DFT results

Compound	Symmetry	Functional	Remark	Result
triclinic ordered Cd0.5Hg0.5InF5	No. 2	WC	doubtful: it includes the strain energy of another functional's geometry	E_f -2.1 eV/atom
orthorhombic AuAlSSe	No. 24	SG4	-	lowest ω_opt(Γ) (< 0 if imaginary) -41.84 cm^-1